First-principles data

At the r²SCAN level, Y at infinite dilution in N5 Nb4 (I4/m, #87) shows a ΔH_sol(Y on Nb site) of -2.90 eV, a solution energy of Y on the Nb site at saturation of 1.53 eV, a volume change per Y atom substituting for Nb of 7.6 Å³ and a binding energy E_bind of the Y–vacancy pair (Y on the Nb sublattice) of 0.36 eV.
At the r²SCAN level, the (10-1) Au1 Fe8 Se15 surface (P1, #1) shows a surface formation energy of 0.39 J m-2.
According to r2SCAN+rVV10, tetragonal KN3 (I4/mcm, #140) has a modulus of rigidity of 15 GPa and an E-modulus of 39 GPa.
According to r²SCAN, the (11-23) surface of Zr3N (R-3c) has a r2SCAN molecular adsorption energy of H2O of -1.10 eV.